At the DD-RSH-CAM with spin-orbit coupling level, LuBO3 in P31 shows a calculated energy gap of 8.9 eV.
According to r2SCAN+rVV10, cubic CuI(110) covered by SnSe(100) [Pnma] has a work of interfacial separation of 0.268 J m⁻², a minimum distance across the interface d_min of 2.41 angstrom and an interfacial dipole of -0.683 eV.
At the r2SCAN+rVV10 level, tetragonal MnF2(100) covered by orthorhombic AlGaN2(010) [wurtzite (10-10)] shows a work of interfacial separation of 1.83 J m⁻², a minimum distance across the interface d_min of 1.88 angstrom and an interfacial dipole of -1.29 eV.
At the r2SCAN with HSE06 band edges level, Hf3Si2/Cd2SeTe(001) (remark: this method failed a lab check: a barrier's change between two contacts on one III–V crystal; this method failed a lab check: a barrier's change between two nitrides or other such compounds on Si or Ge) shows an n-type SBH of -0.229 eV and a p-type SBH of 1.33 eV.
According to GW (G0W0@r2SCAN), tetragonal Zn2BeP2 in P42/nmc (start: r²SCAN) has a calculated energy gap of 1.6 eV.
At the r2SCAN with HSE06 band edges level, YSi/Si(001) shows an n-type SBH of 0.331 eV and a p-type SBH of 0.788 eV.
At the r²SCAN level, monoclinic Ta3O in C2/m shows a shear modulus μ of 99 GPa and a Young's modulus E of 262 GPa.
According to r2SCAN+rVV10 with HSE06 band edges, cubic Ir(111)/hexagonal InN(0001)B, lattice match 2 (remark: this method failed a lab check: a barrier's change between two metals on one substrate) has an n-type SBH of -0.764 eV and a p-type SBH of 1.45 eV.
According to r²SCAN, orthorhombic NbScBC in Cmcm has an E_f of -0.7 eV per atom.
According to r2SCAN+rVV10, cubic CdS(110) covered by cubic CuI(110) has a work of interfacial separation of 0.853 J m⁻², a minimum distance across the interface d_min of 2.21 angstrom and an interfacial dipole of -0.102 eV.
At the r2SCAN+rVV10 level, orthorhombic CaTiO3(010) covered by orthorhombic perovskite NaMgF3(010) shows a work of interfacial separation of 2.14 J m⁻², a minimum distance across the interface d_min of 1.97 angstrom and an interfacial dipole of 0.602 eV.
At the r2SCAN+rVV10 level, orthorhombic YCuS2(100) covered by cubic CaS(100) shows a work of interfacial separation of 0.616 J m⁻², a minimum distance across the interface d_min of 2.65 angstrom and an interfacial dipole of -1.49 eV.